DFT results

TiCoNi3Si10 [R3m]
functional: AM05
remark: doubtful: it includes the strain energy of another functional's geometry
ΔE_f: -0.5 eV/atom

Sn2HfGeSi2N8 [Pm], ε_biax = -0.8% in the (001) plane
functional: DFT (LDA)
lattice parameter a: 8.092 Å
lattice parameter b: 3.125 Å
lattice parameter c: 8.235 Å
ρ_calc: 5.904 g/cm^3
nearest-neighbor distance averaged over all atoms: 1.824 Å
minimum first-shell distance around Ge: 1.804 Å

BNbSi2 [R3m], at 8 GPa
functional: DFT-PBE
volume per atom: 13 A^3/atom

Sc3YIn2Ga3N9 [P31m]
functional: DFT-PBEsol
volume per atom: 11 A^3/atom

NiAs-type AuSn
functional: DFT-PBE
lattice parameter a: 4.414 Å
lattice parameter c: 5.659 Å
ρ_calc: 10.98 g/cm^3
nearest-neighbor distance averaged over all atoms: 2.872 Å
minimum first-shell distance around Sn: 2.915 Å
distance from Sn to its farthest first-shell neighbor: 2.915 Å
experiment: a = 4.31, c = 5.51 Å (NiAs type), density = 11.6 g/cm³ (NiAs type)

Ti3PtSi4 [Pm], +1% biaxial strain in the (001) plane
functional: PET-OMAD-S (machine-learned potential)
volume per atom: 14 A^3/atom

ordered Zr0.5Ti0.5O2 [I-4m2], ε_biax = +1% in the (001) plane
functional: DFT-PBEsol
lowest optical phonon frequency at Γ (imaginary shown as negative): -174.4 cm⁻¹
mean high-frequency relative permittivity: 5.629

InBNP [R3m]
functional: PET-MAD-S 1.6 (machine-learned potential)
compression modulus: 136 GPa

ordered Hf0.5Zr0.25Ti0.25O2 [P-42m], ε_biax = -1.2% in the (001) plane
functional: DFT-PBEsol
remark: doubtful
orientationally averaged effective hole mass (harmonic average): 2.397 mₑ

rocksalt BaS [Fm-3m], ε_biax = +1.5% in the (001) plane
functional: DFT-PBEsol
ρ_calc: 4.261 g/cm^3
nearest-neighbor distance averaged over all atoms: 3.166 Å
minimum first-shell distance around S: 3.166 Å
distance from S to its farthest first-shell neighbor: 3.229 Å
lattice strain Δd/d_0 of the (001) planes: -0.467 %
experiment: unstrained BaS (cubic, Fm-3m): density = 4.25 g/cm³ (298 K)

ordered Mg2Ge0.5Si0.5O4 [C2/m]
functional: DFT-PBE
remark: without LO-TO splitting
highest-frequency Γ mode without LO–TO splitting: 704 cm⁻¹

Ge2SSe [Pmn21]
functional: LAK
average electron effective mass: 0.29 mₑ

ThBiSe [P4/nmm]
functional: DFT-PBEsol
remark: without LO-TO splitting
highest-frequency Γ mode without LO–TO splitting: 158 cm⁻¹

cubic CsSnBr3 [Pm-3m], at 0.5 GPa
functional: PET-OMat-S (machine-learned potential)
volume per atom: 40 A^3/atom

Mg4FeIn [Cmcm]
functional: DFT-PBE
volume per atom: 21 A^3/atom

MgFe2O4 [Fd-3m]
functional: DFT-PBE
remark: not the ground state
total magnetic moment per atom: 1.3 μB per atom
experiment: saturation moment per atom = 0.157 μB (spinel, extrapolated to 0 K)

Ta2NbMoP4 [P3m1], ε_biax = +1.5% in the (0001) plane
functional: DFT-r2SCAN
volume per atom: 16 A^3/atom

ordered K0.5Li0.5O4Br [R-3m], under 5 GPa
functional: PET-MAD-S 1.6 (machine-learned potential)
volume per atom: 13 A^3/atom

Ti4GeSi3 [R3]
functional: DFT (LDA)
mean density of states in a window of roughly ±0.2 eV centred on E_F: 0.716 states/eV per atom

TiSnS4 [I-4], uniaxial [001] strain of +1.5%
functional: PET-OMAD-S (machine-learned potential)
strain energy: 0.268 meV atom⁻¹
stress along the uniaxial loading direction (positive for tension): 0.218 GPa

Zn3InGaO6 [R3m]
functional: DFT-PBE
volume per atom: 12 A^3/atom

La2Ti2O7 [Cmc21], ε_biax = -0.5% in the (010) plane
functional: DFT-PBEsol
strain energy: 0.747 meV atom⁻¹
average in-plane stress (tensile positive): -1.850 GPa

wolframite-type ScTaO4 [P2/c]
functional: DFT-PBEsol
volume per atom: 12 A^3/atom

BaPbSn2O6 [P4/mmm]
functional: HSE06@PBE
calculated smallest direct gap: 3.592 eV

CrNBr [Cmmm], under 6 GPa
functional: DFT-PBE
remark: doubtful
maximum local spin moment: 1.976 μ_B

alpha-InI3O9
functional: DFT-PBEsol
calculated band-gap energy: 2.7 eV

VCl3, 2D slab
functional: DFT (LDA)
remark: not the ground state
total magnetic moment per atom: 0.0 μB per atom

Ti2WGe6 [C222], ε_biax = -3% in the (001) plane
functional: DFT (LDA)
mean density of states in a window of roughly ±0.2 eV centred on E_F: 0.317 states/eV per atom

PbCuS2 [P4/mmm], on the lattice of PbCuSe2
functional: DFT-PBEsol
mean density of states in a window of roughly ±0.2 eV centred on E_F: 0.672 states/eV per atom
mean carrier speed at the Fermi energy: 4.446 10⁵ m/s

Mg2TiGeO6 [R3]
functional: rigid-ion Morse (force field)
polycrystalline shear modulus in the Voigt-Reuss-Hill approximation: 84.61 GPa
VRH Young's modulus: 218.7 GPa
C11: 349.6 GPa
C12: 136.4 GPa
C13: 85.54 GPa
C33: 284.1 GPa

ordered LiTa0.5Nb0.5O3 [R-3], ε_biax = +2% in the (0001) plane
functional: DFT-PBEsol
calculated smallest direct gap: 2.821 eV

ordered Na0.5Li0.5Ta0.5Nb0.5O3 [R3]
functional: DFT (LDA)
orientationally averaged effective hole mass (harmonic average): 2.250 mₑ
polycrystalline shear modulus in the Voigt-Reuss-Hill approximation: 75.76 GPa
VRH Young's modulus: 188.6 GPa
C11: 224.0 GPa
C12: 57.04 GPa